First-principles data

* Y₈Si₁₁ (Imm2): r2SCAN meta-GGA total e–ph coupling constant 0.35, proportion of the total e-ph coupling strength λ carried by the three lowest-lying branches 11 %, critical temperature for superconductivity 0.12 K, anisotropic Tc 0.17 K, Tc (McMillan) 0.14 K, Tc^AD 0.14 K
* RhMg₂Ca (Pnma): r2SCAN meta-GGA total e–ph coupling constant 0.25, proportion of the total e-ph coupling strength λ carried by the three lowest-lying branches 19 %, critical temperature for superconductivity 0.00 K, anisotropic Tc 0.00 K, phonon-enhanced Sommerfeld coefficient 5.7 mJ/(K² mol of formula units), N(EF) for both spins 0.49 per eV per atom
* ZnPt₂PdSc₄ (R-3m): PBEsol+SOC total e–ph coupling constant 0.54, proportion of the total e-ph coupling strength λ carried by the three lowest-lying branches 45 %, critical temperature for superconductivity 0.81 K, anisotropic Tc 0.97 K, Tc (McMillan) 0.95 K, Tc^AD 0.97 K
* NbTi₂C (C2/m): r2SCAN meta-GGA total e–ph coupling constant 0.66, proportion of the total e-ph coupling strength λ carried by the three lowest-lying branches 70 %, critical temperature for superconductivity 3.7 K, anisotropic Tc 4.6 K, Tc (McMillan) 4.3 K, Tc^AD 4.4 K